Simulation summary

HSE12 run on CuS3Sr2 [#71], same cell size and shape as Ba2CuS3 finished: computed band gap = 0.00 eV
PET-MAD-S 1.6 (machine-learned potential) run on ZnCd2HgSe4 [Cm] finished: formation energy from the elements = -0.65 eV/atom
DFT (r2SCAN) run on GaInPSb [#160] finished: lowest zone-center optical phonon frequency (negative if imaginary) = 32.28 cm-1
DFT (PBEsol) run on CsKLi2Te2 [#164] (remark: without LO-TO splitting) finished: highest-frequency Γ mode without LO–TO splitting = 268 cm-1
DFT (r2SCAN) run on CaLuMgO6W [#8] finished: lowest zone-center optical phonon frequency (negative if imaginary) = 125.2 cm-1
DFT (r2SCAN) run on CGe9 [#160], -1.6% [0001] uniaxial strain (remark: without LO-TO splitting) finished: highest-frequency Γ mode without LO–TO splitting = 648 cm-1
OFR2 run on IrScTi [#189] finished: atomic volume = 17.8 Å3/atom
PET-MAD-S 1.6 (machine-learned potential) run on Mg6SnS8 [Fm-3m] (remark: without LO-TO splitting) finished: highest-frequency Γ mode without LO–TO splitting = 365 cm-1
WC run on AsCo2LaSb [#42] (remark: doubtful: it includes the strain energy of another functional's geometry) finished: mixing enthalpy with respect to I4/mmm LaCo2As2 and I4/mmm LaCo2Sb2 = 6.278 meV per atom
MS2 run on CMgZr3 [#221] finished: density of electronic states g(E) within roughly 0.2 eV on either side of the Fermi level = 0.504 states/eV per atom
OFR2 run on TiWZn4 [P4/mmm] finished: atomic volume = 14.3 Å3/atom
optPBE-vdW run on ClHORb2 [#11] finished: CBM effective mass = 0.43 mₑ